First-principles data

| Formula | Space group | Case | Functional | Net spin moment of the cell [μB] | Largest spin moment on one atom [μB] |
|---|---|---|---|---|---|
| monoclinic SrBi<sub>2</sub>O<sub>4</sub> | C2/m, #12 | Pd<sub>Bi</sub> center (site 2 of 2), 12.5% Pd doping | vdW-DF-C09 | 1 | 0.395 |